Computed values

With r2SCAN ΔSCF, we obtain for a pair made of a substitutional vanadium impurity at the Si site and a Si-on-C antisite defect in 4H-carborundum (4H polytype, charge +1, on the C site with 4 Si at 1.89 Å and the Si site with 4 C at 1.88 to 1.89 Å, atom: V with 4 C at 1.91 to 2.37 Å and 4 Si at 2.29 to 2.63 Å, part of the defect) (remark: such values missed their lab check, which had only other elements) an initial-state part of the V 2p shift (relative to vanadium (V, which isn't a vacancy) on Si's site at charge +1) of -0.77 eV.